Simulation summary

intermediate in the aqueous cleavage of the Si-As bond of SiH2(OH)-AsH2 (a cluster model of arsenic-doped silicon) by HF2⁻ with NH4⁺, 3 further explicit waters, etchant at 1 mol/L, its parts already together, associative path; at this point: adduct by B3LYP-D4/C-PCM => Si-As bond distance (bond to the leaving group) 2.513 angstrom, Si–F distance to the incoming group 1.818 angstrom, bond angle between the newly attached and departing groups 174 °